DFT results

When TiSiC2 (P3m1) is calculated with PBEsol, the a is 3.194 angstrom and the c-axis length is 21.04 angstrom.